DFT results

| crystal | case | functional | length of the new Ga-Sb bond in the product [Å] | length of the new C-Ga bond in the product [Å] |
|---|---|---|---|---|
| clean GaAs(110) surface | reaction Ga(CH3)3(g) → Ga(CH3)2* + CH3* (dissociative adsorption; Ga(CH3)2 goes to the Sb atom and CH3 to the Ga atom) at two bonded surface atoms (bare Ga and bare Sb), 1.35 nm² supercell | r2SCAN+rVV10 | 2.62 | 1.97 |